crystal & space group & theory & calculated E$_{g}$ (direct) [eV] & observed \\
\hline
Zn2SiO4 & Pnma & DFT-HSE06 & 4.68 & Zn2SiO4 (willemite, R-3): band gap = 5.4 eV \\
Sr3MnO5 & C2/c & r²SCAN+U & 2.64 & - \\
YPtCrO5 & P21/c & r²SCAN+U & 1.76 & - \\
SrMg2O3 & Cmcm & DFT-r2SCAN & 4.16 & - \\